We ran HSE06 on a Cl_{N} center in cubic BN (net charge: +1, unpaired electrons: 1) and found that its on-site spring constant k_min of chlorine in the most compliant direction is 24.4 eV/Å², its Cl self-force constant in the principal direction of intermediate stiffness is 29.9 eV/Å² and its maximum principal value of the onsite force-constant tensor Φii of the chlorine atom is 29.9 eV/Å².